{"compound": "intermediate in the aqueous cleavage of the Ti-N bond of Ti(OH)3-NHTi(OH)3 (a cluster model of the oxidised surface of a nitride of Ti) by NH2OH (by its O)", "system": "3 further explicit waters, etchant at 1 mol/L, a path on which the metal first binds the new group; at this point: with the bond whole and a new group other than water on the metal", "method": "ωB97M-V/SMD//B3LYP-D4", "Ti-N Wiberg bond order (bond to the leaving group)": 0.53, "intrinsic atomic orbital (IAO) charge on the Ti center [e]": 1.39, "intrinsic atomic orbital (IAO) charge of the departing nitrogen [e]": -0.97}
{"compound": "Ti(OOH)(OH)2–NHTi(OH)3 molecule in water", "system": "before the bond indicated by the dash is attacked", "method": "ωB97M-V/SMD//B3LYP-D4", "Ti-N Wiberg bond order (bond to the leaving group)": 0.58, "intrinsic atomic orbital (IAO) charge on the Ti center [e]": 1.51, "intrinsic atomic orbital (IAO) charge of the departing nitrogen [e]": -0.94, "highest occupied molecular orbital (HOMO) energy [eV]": -10.706, "LUMO energy level (E_LUMO, potentially a diffuse state) [eV]": 0.516}